At the PBEsol level, neutral antisite Mn on the Ga sublattice (Mn$_{\mathrm{Ga}}$) in TaMnGa$_{2}$ (P4/mmm, #123) (32-atom cell, chemical potentials of the pure elements) shows a defect formation energy of 0.21 eV. At the r²SCAN+D3(BJ)-ATM level, a neutral Au vacancy defect (v$_{\mathrm{Au}}$) in Ta$_{2}$Ir$_{2}$Au (P4/mbm, #127) (30-atom cell, chemical potentials of the pure elements) shows a defect formation energy of 1.90 eV. According to HSE06, a neutral P vacancy defect (v$_{\mathrm{P}}$) (site 2 of 2) in Ga$_{3}$Al$_{2}$P$_{2}$As$_{3}$ (Cm, #8) (30-atom cell, chemical potentials of the pure elements) (remark: doubtful: it includes the strain energy of another functional's geometry) has a defect formation energy of 4.00 eV. According to GAM, a neutral S vacancy defect (v$_{\mathrm{S}}$) in Ag$_{3}$TaSSe$_{3}$ (R3m, #160) (32-atom cell, chemical potentials of the pure elements) (remark: doubtful: it includes the strain energy of another functional's geometry) has a defect formation energy of 1.19 eV. At the SCAN+rVV10 level, a neutral S vacancy defect (v$_{\mathrm{S}}$) in PbSn$_{2}$SSe$_{2}$ (I4/mmm, #139) (30-atom cell, chemical potentials of the pure elements) (remark: doubtful: it includes the strain energy of another functional's geometry) shows a defect formation energy of 2.46 eV. According to HSE06, neutral antisite Hf on the Mo sublattice (Hf$_{\mathrm{Mo}}$) in Hf$_{5}$MoN$_{6}$ (P-6m2, #187) (48-atom cell, chemical potentials of the pure elements) (remark: doubtful: it includes the strain energy of another functional's geometry) has a defect formation energy of -5.18 eV. According to r²SCAN+rVV10, a neutral W vacancy defect (v$_{\mathrm{W}}$) (next to 3 S and 3 Te) in W$_{2}$Mo$_{2}$S$_{5}$Te$_{3}$ (P3m1, #156) (48-atom cell, chemical potentials of the pure elements) has a defect formation energy of 3.27 eV. According to PBEsol, neutral H at an interstitial site (H$_{\mathrm{i}}$) in Th3P4-type Th$_{3}$Sb$_{4}$ (supercell size: 28 atoms, chemical potential limit: Sb-rich) (remark: doubtful) has a defect formation energy of 0.38 eV. According to HSE06, a neutral Zr vacancy defect (v$_{\mathrm{Zr}}$) (17-fold site) in Zr$_{5}$CSb$_{3}$ (P6$_{3}$/mcm, #193) (36-atom cell, chemical potentials of the pure elements) (remark: doubtful: it includes the strain energy of another functional's geometry) has a defect formation energy of 2.80 eV. According to PBEsol, a neutral Mg vacancy defect (v$_{\mathrm{Mg}}$) in CsLiMgS$_{2}$ (C2/m, #12) (30-atom cell, chemical potentials of the pure elements) has a defect formation energy of 5.66 eV. According to LDA, a neutral Hf vacancy defect (v$_{\mathrm{Hf}}$) (next to 8 Cu, 4 Ga and 2 Hf) in Hf$_{2}$Cu$_{3}$Ga (Fmmm, #69) (36-atom cell, chemical potentials of the pure elements) (remark: doubtful: it includes the strain energy of another functional's geometry) has a defect formation energy of 3.21 eV. According to PBEsol, neutral antisite Ir on the Sn sublattice (Ir$_{\mathrm{Sn}}$) in Sr$_{3}$Ir$_{4}$Sn$_{4}$ (I-42m, #121) (33-atom cell, chemical potentials of the pure elements) has a defect formation energy of 1.56 eV. According to PBEsol, a neutral Mg-on-Ga antisite (4-fold site) in MgZnGa4O8 (C2/m) (28-atom cell, from the pure elements) has a defect formation energy of 0.16 eV. According to MACE-MPA-0 (machine-learned potential), a neutral Al-on-W antisite in Nb6WAl (Pm-3) (32-atom cell, from the pure elements) has a defect formation energy of -0.69 eV. According to HSE06, a neutral C vacancy (next to 4 Ti and 2 V) in TiVC (I-4m2) (30-atom cell, from the pure elements) (remark: doubtful: it includes the strain energy of another functional's geometry) has a defect formation energy of 2.80 eV. At the PBEsol level, a neutral Se-on-Hg antisite in Tl2HgSe2 (P21/c) (30-atom cell, from the pure elements) shows a defect formation energy of 1.03 eV.